First-principles data

With r²SCAN, we obtain for Y3Mn4Fe4ScO16 in P1 a theoretical density of 4.85 g/cc, a decomposition energy (negative if stable) of 19 meV atom⁻¹ and a cohesive energy Ec of 5.89 eV atom⁻¹.
With r²SCAN, we obtain for Hf6BiN2 (hafnium bismuth nitride) in #162 an E_f of -0.77 eV atom⁻¹.